2-atom Rh cluster on TiN(111) capped by 1 ML F occupying the N sites of the following layer, lowest form found, including any reaction with the surface / r2SCAN+rVV10 (remark: this method missed its lab check; it reacts with the surface, and a lower structure may well be missing; an idealized termination) / cluster binding energy per atom vs. separated adatoms on the surface (positive = bound) 1.03 eV / E_f/atom, referenced to the bulk metal 2.38 eV / E_bind per atom, free-atom reference (positive = stable) 3.41 eV